Formula & Space group & Case & Theory & Result \\
\hline
LiCu$_{3}$ & Pm$\bar{3}$m, cubic & - & SevenNet-0 (machine-learned potential) & cell volume per atom 11.9 Å³/atom \\
Y$_{2}$Ni$_{2}$Ga & Immm, orthorhombic & +0.75% equibiaxial strain in (001) & PET-OMat-S (machine-learned potential) & strain energy E$_{s}$ 0.806 meV/atom; half-trace of the in-plane stress tensor (compression negative) 0.904 GPa \\